At the PBE level, Y2ScIn3 in P-3m1, No. 164 shows a G of 19 GPa and a Young's modulus of 52 GPa. According to GLLB-SC, InSn2I5 in I4/mcm, No. 140 has a calculated Eg,dir − Eg (GLLB-SC) of 0.15 eV. According to r²SCAN, BaCuSe2 in P4/nmm, No. 129 has a mean atomic volume of 26.6 Å^3/atom. According to r²SCAN, CsFe(CO3)2 in R-3 has an energy lowering from the most stable collinear to a non-collinear spin structure of 3.5 meV per magnetic atom, a stabilisation energy of non-collinear magnetic order at fixed crystal structure of 3.8 meV per magnetic atom, an energy gain of noncoplanar order over the lowest coplanar or collinear state of 0.0 meV per magnetic atom, an energy lowering from the trial's own spin structure to the most stable one found, whether collinear or non-collinear of 3.5 meV per magnetic atom, an angle between the closest noncollinear magnetic moments of 120 degrees and a net magnetisation per magnetic atom with non-collinear spins allowed of 0.00 μ_B. At the RPBE against the same mixture level, AgHgAsTe3 in Cc (compare: mixture) shows a ΔE_RPBE vs. competing-phase mixture of 11 meV/atom. According to r²SCAN, CuS (copper(II) sulphide) in R-3m, No. 166 has an enthalpy of formation of -0.28 eV atom⁻¹. In experiments on CuS (covellite, P63/mmc), the formation enthalpy is -0.275 eV/atom (298.15 K). According to HSE06, RbCdAs in Pnma, No. 62 has a calculated minimum direct energy gap of 0.33 eV. According to PBE, Cs3Lu2I9 in P-3m1 has a mean atomic volume of 48.0 Å^3/atom. At the PBE level, stibnite (Sb2S3) in Pnma shows an enthalpy of formation of -0.27 eV atom⁻¹. Measurements on it find a formation enthalpy of -157.7 kJ/mol (298 K). At the r2SCAN+rVV10 level, NaHg2O2Br in C2/c, No. 15 shows a mean atomic volume of 19.7 Å^3/atom. According to the learned potential PET-OMat (on structures that it relaxed and DFT didn't), SrMnO3 in Pm-3m (ion: H, by: interstitial) has a migration energy of interstitial hydrogen from a machine-learned potential of 0.21 eV and an Em (H_i, 3D, MLIP) of 0.21 eV. At the r2SCAN+D4 level, HgO (mercury monoxide) in C2/c, No. 15 shows an enthalpy of formation of -0.41 eV atom⁻¹. In experiments on HgO (montroydite, Pnma), the formation enthalpy is -21.71 kcal/mol (red form).